formula	theory	remark	calculated optical gap E_opt from Tauc extrapolation [eV]	refractive index at a wavelength of 633 nm
TaSiHfOx glass (Ta:Si:Hf = 64:23:13)	r2SCAN with HSE06's shift	a learned potential made the glass	4.88	1.964
InSiSnOx glass (In:Si:Sn = 48:30:22)	r2SCAN with HSE06's shift	a learned potential made the glass	3.01	1.896
hafnium yttrium lanthanum oxide glass (Y/(Hf+Y+La) = 0.19, La/(Hf+Y+La) = 0.05)	r2SCAN with HSE06's shift	a learned potential made the glass	5.58	2.066
titanium silicon oxide glass (Ti0.81Si0.19O2)	r2SCAN with HSE06's shift	a learned potential made the glass	4.19	2.214